Calculated properties

* HfN4TaTi2 (Pmm2): DFT (r2SCAN) energy of formation -1.67 eV/atom
* Ag2Au2In3Sn5 (Fmm2): DFT-PBEsol energy of formation -0.11 eV/atom
* potassium calcium iodide (R-3): DFT (LDA) (remark: doubtful: it includes the strain energy of another functional's geometry) energy of formation -1.87 eV/atom
* BaBiNa (F-43m): DFT (r2SCAN) energy of formation -0.89 eV/atom
* PdPt2S5Te (Cm): r2SCAN+D3(BJ) energy of formation -0.43 eV/atom
* F5GaK2 (P4/mmm): DFT (r2SCAN) energy of formation -3.04 eV/atom
* half-Heusler GeIrTa: DFT (LDA) (remark: doubtful: it includes the strain energy of another functional's geometry) energy of formation -0.59 eV/atom
* AlCuTi2 (Pmmm): DFT-PBEsol energy of formation -0.24 eV/atom
* FePdRe (P3m1): PET-OMat-S (machine-learned potential) (remark: not the ground state) energy of formation 0.13 eV/atom
* F4LaRb (P4/mmm): hybrid DFT (HSE06) (remark: doubtful: it includes the strain energy of another functional's geometry) energy of formation -3.88 eV/atom
* Mo4TaTi3 (Pmmm): PET-OMat-S (machine-learned potential) energy of formation -0.07 eV/atom
* AgCsTe (P4/nmm): DFT (r2SCAN) energy of formation -0.74 eV/atom
* LaAg4In2 (I4/mmm): vdW-DF2 energy of formation -0.17 eV/atom
* I6K2LaRb (R3): DFT (LDA) (remark: doubtful: it includes the strain energy of another functional's geometry) energy of formation -1.79 eV/atom
* ordered ZnSe0.4Te0.6 (I-4m2): TM energy of formation -0.44 eV/atom
* B2GaP3 (P3m1): DFT (LDA) energy of formation -0.22 eV/atom
* MgY2HfO6 (R-3): DFT (r2SCAN) energy of formation -3.67 eV/atom
* CsIrO2 (R-3m): RPA@r2SCAN energy of formation -0.97 eV/atom
* Ga2Mg (R-3m): hybrid DFT (HSE06) energy of formation 0.04 eV/atom; vs experiment: Ga2Mg (phase not stated): formation enthalpy -34.2 kJ/mol (referred to solid Mg and solid Ga)
* Cu2SSe3SiZn (Cm): r2SCAN+D3(BJ) energy of formation -0.53 eV/atom
* CuInPd2 (P4/mmm): DFT (LDA) energy of formation -0.42 eV/atom
* CuGeHf (P63/mmc): DFT (LDA) (remark: doubtful: it includes the strain energy of another functional's geometry) energy of formation -0.51 eV/atom
* BaCuGa3 (I4mm): PBEsol+D3 (remark: doubtful: it includes the strain energy of another functional's geometry) energy of formation -0.38 eV/atom
* barium hafnium sulfide (R-3c): r2SCAN+SOC (remark: doubtful: it includes the strain energy of another functional's geometry) energy of formation -2.15 eV/atom